First-principles data

* Ru2Nb [Fd-3m]: PET-OMat-S (machine-learned potential) volume per atom 15.7 Å3/atom
* Zn4S2SeTe [P3m1], P3m1 order with 10% unlike pairs: PBE crystallographic density D_x 4.747 g/cm^3, nearest-neighbor distance averaged over all atoms 2.424 angstrom, cell parameter a 4.031 angstrom, cell length c 26.46 angstrom
* AlGa2P3 [C222]: GFN1-xTB (tight binding) volume per atom 22.1 Å3/atom
* Cd4PbSe5 [C2/m]: r2SCAN conduction-band effective mass 0.25 m_e